First-principles data

1. the gas-phase dissociative ionization e⁻ + AlMe3(OH2) → AlMe2(OH2) + CH3⁺ + 2 e⁻: CCSD(T)//ωB97X-D3(BJ) (remark: not checked against measurements) thermochemical threshold at 0 K 13.48 eV